Compound & Space group & System & Theory & Result \\
\hline
SnPbSeTe & P4/mmm & -1.5% uniaxial strain along [001] & LDA & energy difference ΔE with respect to the unstrained lattice 3.183 meV atom⁻¹; stress along the uniaxial loading direction (positive for tension) -2.377 GPa \\
Co2NiSi6 & P-3m1 & at 8 GPa & PBEsol & a 3.710 Å; cell parameter along the c axis 9.143 Å; crystallographic density D$_{x}$ 5.259 g/cm^3; average nearest-neighbor distance ⟨d$_{NN}$⟩ 2.256 Å; minimum distance from Co to its nearest neighbors 2.238 Å; maximum first-shell bond length around cobalt 2.283 Å \\